Within r2SCAN, As2 Gd1 K1 Li2 (P-3m1) is found to have a formation energy of -1.06 eV atom⁻¹.
Ba1 Cl6 Ra2 (P-3m1) was studied in r²SCAN0, where its net magnetization equals 0.00 μB/atom.
Er1 Pt3 Si1 (P4mm) was studied in PBE, where its cell volume per atom equals 17.8 A^3/atom.
Within r2SCAN, ordered Hg0.5Zn0.5Te (P-4m2) is found to have a net magnetization of 0.00 μB/atom.
Within r2SCAN, K3YIr2O9 (P-3m1) is found to have an E(lowest non-FM order) − E(FM) of -199 meV per magnetic atom.
Within G0W0 from r²SCAN, hexagonal Y2O2S (P-3m1) is found to have a direct QP gap minus fundamental QP gap (G_0W_0 from r2SCAN) of 0.10 eV.
LuNiPb (Pnma) was studied in r2SCAN, where its net magnetization equals 0.00 μB/atom.
Within r2SCAN, Ca1 Ni4 Sn2 (I4/mcm) is found to have a crystallographic density Dx of 7.48 g/cm^3, an energy relative to competing phases of -25 meV/atom, an E_coh per atom of 4.20 eV atom⁻¹ and a Fermi-level density of states of 0.57 per eV per atom.
Within r2SCAN, U5BP2S2 (R-3m) is found to have a max. atomic moment of 2.27 μ_B and an abs(P(EF)) of 26 %.
Within r2SCAN, Ge1 Pd3 (Pnma) is found to have a cell volume per atom of 15.2 A^3/atom.
lithium monoboride (P6/mmm) was studied in r2SCAN, where its formation energy equals -0.11 eV atom⁻¹.
Ag1 Te2 Y1 (P-3m1) was studied in HSE06, where its theoretical band gap Eg equals 1.14 eV.
Within r2SCAN, thorium nitride iodide (P4/nmm) is found to have a formation energy of -2.04 eV atom⁻¹.
Within HSE06+D3, CuSbSCl2 (Cmcm) is found to have a formation energy of -0.63 eV atom⁻¹.
Within r2SCAN, Mg1 O5 V4 (I4/mmm) is found to have a max. atomic moment of 2.12 μ_B, a volume magnetization μ0M of 0.00 T and an E(lowest non-FM order) − E(FM) of -380 meV per magnetic atom.
CaHgBi (P63mc) was studied in r2SCAN, where its cell volume per atom equals 30.6 A^3/atom.
zinc-blende indium(III) arsenide (F-43m) was studied in r²SCAN+rVV10, where its crystallographic density Dx equals 5.60 g/cm^3, its energy relative to competing phases equals -274 meV/atom and its E_coh per atom equals 3.21 eV atom⁻¹. In the lab, InAs (F-43m) shows a density of 5.667 g/cm³ (zincblende) and a cohesive energy of 3.13 eV per atom (zincblende).
Ag1 Cl4 Co1 (P2/m) was studied in r²SCAN+U, where its cell volume per atom equals 23.8 A^3/atom.
Bi2 Br1 Lu1 O4 (P4/mmm) was studied in r²SCANh, where its formation energy equals -2.14 eV atom⁻¹.
Within r²SCAN+rVV10, Br1 Cl6 Te1 Tl1 (P3m1) is found to have a formation energy of -0.76 eV atom⁻¹.
Li2 Mn1 O6 Te1 (P-31c) was studied in r²SCAN+rVV10, where its max. atomic moment equals 2.46 μ_B, its volume magnetization μ0M equals 0.00 T and its E(lowest non-FM order) − E(FM) equals -6 meV per magnetic atom.
Within r²SCAN+rVV10, Cu1 Lu1 Pb1 S3 (Cmcm) is found to have a formation energy of -1.29 eV atom⁻¹.
B1 C1 V2 (Cmcm) was studied in r2SCAN, where its modulus of rigidity (G) equals 194 GPa and its Young's modulus E equals 473 GPa.
dysprosium orthoaluminate perovskite was studied in HSE06 (remark: 4f levels left out), where its theoretical minimum direct band gap equals 7.50 eV.
Al1 O4 Sc1 Sr1 (Pnma) was studied in DD-r²SCANH with spin-orbit coupling, where its theoretical band gap Eg equals 7.46 eV.
Hf1 V2 (Imma) was studied in PBE, where its formation energy equals 0.04 eV atom⁻¹.
Bi1 Fe1 Pb1 S4 (P-1) was studied in r2SCAN, where its net magnetization equals 0.00 μB/atom.
Ag1 Ga1 Ge1 Se4 (I-4) was studied in r²SCAN+rVV10, where its cell volume per atom equals 24.8 A^3/atom.
Ca2 Co3 Ge5 (C2/c) was studied in r2SCAN, where its crystallographic density Dx equals 6.30 g/cm^3, its energy relative to competing phases equals 30 meV/atom, its E_coh per atom equals 4.13 eV atom⁻¹ and its Fermi-level density of states equals 0.34 per eV per atom.
Within an optimally tuned hybrid (PBE-based), NaSi2O4(OH)·H2O (Fdd2) is found to have a theoretical Eg^dir − Eg (optimally tuned hybrid) of 0.02 eV, a tuned amount of Fock exchange in the short range of 36.5 % and a WF spread Ω for the orbital used to tune the hybrid of 1.36 Å².
Within PBE, Al2 Co1 Y1 (Cmcm) is found to have a net magnetization of 0.00 μB/atom.
Ba1 Bi1 F1 O2 (P4/nmm) was studied in r²SCANh, where its cell volume per atom equals 18.9 A^3/atom.